r²SCAN run on Cr7Ge in R-3m, #166 finished: largest atomic moment = 2.62 μB, magnetisation = 0.22 T, size of the spin polarisation at Fermi level = 90 %